r2SCAN+rVV10 predicts that monoclinic Sn6PSe3S2 in C2/m has a phosphorus electric field gradient (Vzz) of -0.94 ×10²¹ V/m², a η of the EFG at P of 0.74, a sulfur electric field gradient (Vzz) of -1.18 ×10²¹ V/m², a η of the EFG at S of 0.24, a magnitude of e²qQ/h at the S site of 1.98 MHz and a highest S NQR frequency of 0.999 MHz.

r²SCAN gives tetragonal YIn2 in I41/amd an yttrium electric field gradient (Vzz) of -0.81 ×10²¹ V/m² and a η of the EFG at Y of 0.76.

r²SCAN predicts that orthorhombic Hf2TiC2 in Pmmn has a titanium electric field gradient (Vzz) of 5.19 ×10²¹ V/m², a η of the EFG at Ti of 0.37, a magnitude of e²qQ/h at the Ti site of 31.0 MHz and a highest Ti NQR frequency of 6.56 MHz.

r²SCAN predicts that hexagonal Ti3Ni2In3 in P-62m has a titanium electric field gradient (Vzz) of 3.71 ×10²¹ V/m², a η of the EFG at Ti of 0.65, a magnitude of e²qQ/h at the Ti site of 22.2 MHz, a highest Ti NQR frequency of 4.54 MHz, a nickel electric field gradient (Vzz) of 1.21 ×10²¹ V/m² and a η of the EFG at Ni of 0.00.

r²SCAN predicts that orthorhombic NbNiP2 in Pnma has a niobium electric field gradient (Vzz) of -2.13 ×10²¹ V/m², a η of the EFG at Nb of 0.87, a magnitude of e²qQ/h at the Nb site of 16.5 MHz, a highest Nb NQR frequency of 2.57 MHz, a nickel electric field gradient (Vzz) of -2.68 ×10²¹ V/m² and a η of the EFG at Ni of 0.67.

r²SCAN predicts that monoclinic Sr3CuGe3 in C2/m has a copper electric field gradient (Vzz) of 7.65 ×10²¹ V/m², a η of the EFG at Cu of 0.08, a magnitude of e²qQ/h at the Cu site of 40.7 MHz and a highest Cu NQR frequency of 20.4 MHz.

r²SCAN predicts that Zr5Mn in Cmmm has a manganese electric field gradient (Vzz) of 2.90 ×10²¹ V/m², a η of the EFG at Mn of 0.10, a magnitude of e²qQ/h at the Mn site of 23.2 MHz and a highest Mn NQR frequency of 6.93 MHz.

r²SCAN gives CaCoSi2 in P21/m a calcium electric field gradient (Vzz) of 0.79 ×10²¹ V/m², a η of the EFG at Ca of 0.45, a magnitude of e²qQ/h at the Ca site of 0.777 MHz, a highest Ca NQR frequency of 0.163 MHz, a cobalt electric field gradient (Vzz) of 3.70 ×10²¹ V/m² and a η of the EFG at Co of 0.98.

r²SCAN gives cubic Y12Co6In in Im-3 an indium electric field gradient (Vzz) of 0.00 ×10²¹ V/m².

r²SCAN gives trigonal Ni4Cu3Ga2 in P-3m1 a gallium electric field gradient (Vzz) of 2.13 ×10²¹ V/m², a η of the EFG at Ga of 0.00, a magnitude of e²qQ/h at the Ga site of 8.79 MHz and a highest Ga NQR frequency of 4.39 MHz.

r2SCAN+U+rVV10 gives triclinic CoSb2F12 in P-1 a cobalt electric field gradient (Vzz) of 8.81 ×10²¹ V/m², a η of the EFG at Co of 0.18, a magnitude of e²qQ/h at the Co site of 89.5 MHz, a highest Co NQR frequency of 19.1 MHz, an antimony electric field gradient (Vzz) of 5.15 ×10²¹ V/m² and a η of the EFG at Sb of 0.24.

r²SCAN gives orthorhombic Pd2SnSb in Pbcm a tin electric field gradient (Vzz) of 4.51 ×10²¹ V/m², a η of the EFG at Sn of 0.35, an antimony electric field gradient (Vzz) of 3.50 ×10²¹ V/m², a η of the EFG at Sb of 0.46, a magnitude of e²qQ/h at the Sb site of 45.9 MHz and a highest Sb NQR frequency of 13.3 MHz.

r²SCAN gives Rb2LiCoH6 in P-3m1 a rubidium electric field gradient (Vzz) of 5.12 ×10²¹ V/m², a η of the EFG at Rb of 0.00, a magnitude of e²qQ/h at the Rb site of 16.5 MHz, a highest Rb NQR frequency of 8.26 MHz, a lithium electric field gradient (Vzz) of -0.34 ×10²¹ V/m² and a η of the EFG at Li of 0.00.

r²SCAN gives CaAg2Al5 in Immm a calcium electric field gradient (Vzz) of 2.12 ×10²¹ V/m², a η of the EFG at Ca of 0.17, a magnitude of e²qQ/h at the Ca site of 2.09 MHz, a highest Ca NQR frequency of 0.447 MHz, a silver electric field gradient (Vzz) of 1.96 ×10²¹ V/m² and a η of the EFG at Ag of 0.76.

r2SCAN+rVV10 gives monoclinic C11H13ClF3N3O4S3 in Cc a chlorine electric field gradient (Vzz) of 36.1 ×10²¹ V/m², a η of the EFG at Cl of 0.14, a magnitude of e²qQ/h at the Cl site of 71.4 MHz and a highest Cl NQR frequency of 35.8 MHz.

r²SCAN gives YMnRuP2 in I-4m2 an yttrium electric field gradient (Vzz) of -3.69 ×10²¹ V/m², a η of the EFG at Y of 0.08, a manganese electric field gradient (Vzz) of -0.68 ×10²¹ V/m², a η of the EFG at Mn of 0.22, a magnitude of e²qQ/h at the Mn site of 5.41 MHz and a highest Mn NQR frequency of 1.61 MHz.

r²SCAN gives AgAl3(BO3)4 in R32 a silver electric field gradient (Vzz) of 7.33 ×10²¹ V/m², a η of the EFG at Ag of 0.00, an aluminum electric field gradient (Vzz) of 0.50 ×10²¹ V/m², a η of the EFG at Al of 0.37, a magnitude of e²qQ/h at the Al site of 1.79 MHz and a highest Al NQR frequency of 0.523 MHz.

r²SCAN predicts that monoclinic La2Rh3Cu7 in P2/m has a lanthanum electric field gradient (Vzz) of 7.53 ×10²¹ V/m², a η of the EFG at La of 0.92, a magnitude of e²qQ/h at the La site of 37.5 MHz and a highest La NQR frequency of 7.31 MHz.

r²SCAN gives hexagonal ThNi2 in P6/mmm a thorium electric field gradient (Vzz) of -5.73 ×10²¹ V/m², a η of the EFG at Th of 0.00, a magnitude of e²qQ/h at the Th site of 431 MHz, a highest Th NQR frequency of 129 MHz, a nickel electric field gradient (Vzz) of 4.26 ×10²¹ V/m² and a η of the EFG at Ni of 0.00.

r²SCAN gives HfFeAs in P4/nmm a hafnium electric field gradient (Vzz) of -5.99 ×10²¹ V/m², a η of the EFG at Hf of 0.00, a magnitude of e²qQ/h at the Hf site of 488 MHz, a highest Hf NQR frequency of 105 MHz, an iron electric field gradient (Vzz) of 0.74 ×10²¹ V/m² and a η of the EFG at Fe of 0.00.

r2SCAN+U predicts that Ti15VO24 in P1 has a vanadium electric field gradient (Vzz) of 1.22 ×10²¹ V/m², a η of the EFG at V of 0.36, a magnitude of e²qQ/h at the V site of 1.53 MHz and a highest V NQR frequency of 0.324 MHz.

r2SCAN+rVV10 predicts that monoclinic Ag(BF4)2 in C2/m has a silver electric field gradient (Vzz) of 24.4 ×10²¹ V/m², a η of the EFG at Ag of 0.20, a boron electric field gradient (Vzz) of 0.90 ×10²¹ V/m², a η of the EFG at B of 0.69, a magnitude of e²qQ/h at the B site of 0.888 MHz and a highest B NQR frequency of 0.478 MHz.

r²SCAN predicts that hexagonal DyCo6Ge6 in P6/mmm has a cobalt electric field gradient (Vzz) of -1.95 ×10²¹ V/m², a η of the EFG at Co of 0.28, a magnitude of e²qQ/h at the Co site of 19.8 MHz and a highest Co NQR frequency of 4.21 MHz.

r²SCAN predicts that huntite-type ErAl3(BO3)4 has an aluminum electric field gradient (Vzz) of -0.35 ×10²¹ V/m², a η of the EFG at Al of 0.25, a magnitude of e²qQ/h at the Al site of 1.26 MHz and a highest Al NQR frequency of 0.373 MHz.